{"formula": "lakargiite (calcium zirconium trioxide)", "case": "+1.6% uniaxial strain along [010]", "xc": "GGA-PBEsol", "calculated smallest direct gap [eV]": 4.039}